DD-RSH-CAM with spin-orbit coupling predicts that orthorhombic SiTe (space group Cmc2_1) has a computed band gap of 0.90 eV. In the lab, SiTe (amorphous) shows an optical gap of 1.24 eV (mobility edge to mobility edge transition, pump-probe reflectivity).